We ran RPBE//r²SCAN+rVV10 on the reaction C2F3O* → CF3* + CO* at a full inhibitor layer of CF3COOH (bound by CF3COOH → C2OF3* + O* + ½ H2; 3.9 per nm²) on clean Mo(110) surface (in-plane cell area 1.54 nm²) (remark: r2SCAN+rVV10 missed its lab check on layers' densities and losses; the products may lie far above their lowest places) and found that its reaction energy excluding product desorption is 1.57 eV. When the reaction dmpd* + O* → CH3C(CH2)CC(CH2)CH3* + OH* on Ru(10-11) (dmpd: 2,4-dimethylpentadienyl) is calculated with r²SCAN+rVV10//rev-vdW-DF2 (remark: not checked against measurements), the reaction energy with each species adsorbed separately is 0.16 eV.